Simulation summary

Calculations on H3S2 (P1) with r²SCAN with spin–orbit coupling yield a valence-band spin-splitting energy of 23 meV and a conduction band spin-splitting energy of 0.00 meV. Calculations on ThWO4(TeO3) (P2_1/c) with r²SCAN with spin–orbit coupling yield a valence-band spin-splitting energy of 0.00 meV, a coefficient α of the SOC-induced valence-band spin splitting of 0.00 eV Å, a conduction band spin-splitting energy of 0.00 meV and a spin-splitting coefficient α_CB of 0.00 eV Å. With r²SCAN with spin–orbit coupling, we obtain for C16H30Si2 (P-1) a valence-band spin-splitting energy of 0.00 meV, a coefficient α of the SOC-induced valence-band spin splitting of 0.00 eV Å, a conduction band spin-splitting energy of 0.00 meV and a spin-splitting coefficient α_CB of 0.00 eV Å. Calculations on rubidium protactinium fluoride (Rb3PaF8) (I4/mmm) with r²SCAN with spin–orbit coupling yield a valence-band spin-splitting energy of 0.00 meV, a coefficient α of the SOC-induced valence-band spin splitting of 0.00 eV Å, a conduction band spin-splitting energy of 0.00 meV and a spin-splitting coefficient α_CB of 0.00 eV Å. With r²SCAN with spin–orbit coupling, we obtain for CsK2Cu3As2 (R-3m) a valence-band spin-splitting energy of 0.00 meV, a coefficient α of the SOC-induced valence-band spin splitting of 0.00 eV Å, a conduction band spin-splitting energy of 0.00 meV and a spin-splitting coefficient α_CB of 0.00 eV Å. Calculations on InSbSe (Cm) with r²SCAN with spin–orbit coupling yield a valence-band spin-splitting energy of 32 meV and a conduction band spin-splitting energy of 99 meV. Calculations on C12H15ClO3 (P-1) with r²SCAN with spin–orbit coupling yield a valence-band spin-splitting energy of 0.00 meV, a coefficient α of the SOC-induced valence-band spin splitting of 0.00 eV Å, a conduction band spin-splitting energy of 0.00 meV and a spin-splitting coefficient α_CB of 0.00 eV Å. Calculations on Rb2UF8 (Imm2) with r²SCAN with spin–orbit coupling yield a valence-band spin-splitting energy of 15 meV, a coefficient α of the SOC-induced valence-band spin splitting of 0.09 eV Å and a conduction band spin-splitting energy of 10 meV. Calculations on AcScO2S (P4mm) with r²SCAN with spin–orbit coupling yield a valence-band spin-splitting energy of 0.00 meV and a conduction band spin-splitting energy of 1 meV. With r²SCAN with spin–orbit coupling, we obtain for thallium indium actinium bromide (TlIn2AcBr6) (R3) a valence-band spin-splitting energy of 7 meV, a coefficient α of the SOC-induced valence-band spin splitting of 0.16 eV Å and a conduction band spin-splitting energy of 190 meV. Calculations on Cs2Nb3O5Cl7 (C2/c) with r²SCAN with spin–orbit coupling yield a valence-band spin-splitting energy of 0.00 meV, a coefficient α of the SOC-induced valence-band spin splitting of 0.00 eV Å, a conduction band spin-splitting energy of 0.00 meV and a spin-splitting coefficient α_CB of 0.00 eV Å. With r²SCAN with spin–orbit coupling, we obtain for C12H12FN5O3 (P-1) a valence-band spin-splitting energy of 0.00 meV, a coefficient α of the SOC-induced valence-band spin splitting of 0.00 eV Å, a conduction band spin-splitting energy of 0.00 meV and a spin-splitting coefficient α_CB of 0.00 eV Å. Calculations on La4Au3O4Cl (Amm2) with r²SCAN with spin–orbit coupling yield a valence-band spin-splitting energy of 40 meV and a conduction band spin-splitting energy of 60 meV. With r²SCAN with spin–orbit coupling, we obtain for C14H16CdN10O8 (P-1) a valence-band spin-splitting energy of 0.00 meV, a coefficient α of the SOC-induced valence-band spin splitting of 0.00 eV Å, a conduction band spin-splitting energy of 0.00 meV and a spin-splitting coefficient α_CB of 0.00 eV Å. With r²SCAN with spin–orbit coupling, we obtain for KC2N3 (potassium dicyanamide) (P2_1/c) a valence-band spin-splitting energy of 0.00 meV, a coefficient α of the SOC-induced valence-band spin splitting of 0.00 eV Å, a conduction band spin-splitting energy of 0.00 meV and a spin-splitting coefficient α_CB of 0.00 eV Å. Calculations on Sn2SiS4 (P21/c) with r²SCAN with spin–orbit coupling yield a valence-band spin-splitting energy of 0.00 meV, a coefficient α of the SOC-induced valence-band spin splitting of 0.00 eV Å, a conduction band spin-splitting energy of 0.00 meV and a spin-splitting coefficient α_CB of 0.00 eV Å.